[PBE] MoReS₄, neutral vacancy on the sulfur sublattice (V_S) (next to 2 Mo and 1 Re) in a sheet, calculated in a cell of 36 atoms: density of states within about 0.4 eV of the Fermi level = 0.319 states/eV per atom
[r2SCAN] NaCl-type ScC, (001) face, 18.5 Å slab: surface energy = 1.46 J/m²
[WC] Ge₂Sb₂Te₅ (Cm), (010) face, 12.2 Å slab: electron affinity = 3.98 eV
[PBEsol] ordered ScIn₀.₅Ga₀.₅Si₂O₇ (C2): formation energy = -2.82 eV per atom